Simulation summary

LaNaGeO4 (No. 129) | r2SCAN meta-GGA | formation energy: -2.5 eV atom⁻¹
ordered Ga0.2Al0.8P (No. 82) | SevenNet-l3i5 (machine-learned potential) | formation energy: -0.6 eV atom⁻¹
Ti2PdIn (P4/mmm) | SevenNet-l3i5 (machine-learned potential) | formation energy: -0.3 eV atom⁻¹
GaSnLiF6 (No. 149) | PET-MAD-S 1.6 (machine-learned potential) | formation energy: -2.8 eV atom⁻¹
ordered Hg0.5Zn0.5S0.5Se0.5 (No. 8) | HSE06 hybrid DFT | formation energy: -0.6 eV atom⁻¹
CrTaF6 (Fm-3m) | mBEEF (remark: doubtful: it includes the strain energy of another functional's geometry) | formation energy: -2.9 eV atom⁻¹
W4Ti2CN5 (No. 156) | r2SCAN meta-GGA | formation energy: -0.7 eV atom⁻¹
SrGaTlS4 (P4/nbm) | rMS-RPBEl | formation energy: -0.8 eV atom⁻¹
Ni4Y3La (No. 8) | MACE-MPA-0 (machine-learned potential) | formation energy: -0.4 eV atom⁻¹
Al2Sr3O6 (No. 139) | HSE06 hybrid DFT (remark: doubtful: it includes the strain energy of another functional's geometry) | formation energy: -3.0 eV atom⁻¹; vs measured: Al2Sr3O6 (Pa-3): formation enthalpy = -3544.7 kJ/mol (298 K)
Sr4SeTe3 (Cmmm) | DFT (PBEsol) | formation energy: -1.8 eV atom⁻¹
NaCs2AsBr2Cl4 (No. 139) | DFT-LDA | formation energy: -1.6 eV atom⁻¹
MgZrIrIn (F-43m) | r2SCAN meta-GGA | formation energy: -0.6 eV atom⁻¹
Ca4Cl3FAt4 (No. 121) | rVV10 | formation energy: -2.2 eV atom⁻¹
NiCo2Si3 (No. 12) | r2SCAN meta-GGA | formation energy: -0.3 eV atom⁻¹
Zn5Ni4Cu (No. 123) | DFT (PBEsol) | formation energy: -0.2 eV atom⁻¹
In5AgLa (No. 123) | DFT (PBEsol) | formation energy: -0.3 eV atom⁻¹
V10ScZr (No. 12) | MS1 (remark: doubtful: it includes the strain energy of another functional's geometry) | formation energy: 0.2 eV atom⁻¹
HfCaN2 (No. 122) | MS-B86bl | formation energy: -1.3 eV atom⁻¹
MoNbN (No. 129) | DFT (PBEsol) | formation energy: -0.9 eV atom⁻¹
Lu4Sr3O9 (No. 146) | DFT (PBEsol) | formation energy: -3.3 eV atom⁻¹
ordered In0.5Ga2.5BSb4 (No. 160) | DFT-LDA (remark: doubtful: it includes the strain energy of another functional's geometry) | formation energy: 0.1 eV atom⁻¹
Ag3LaSi (No. 107) | DFT-LDA (remark: doubtful: it includes the strain energy of another functional's geometry) | formation energy: -0.3 eV atom⁻¹
In2ScYN4 (No. 111) | DFT (PBEsol) | formation energy: -0.8 eV atom⁻¹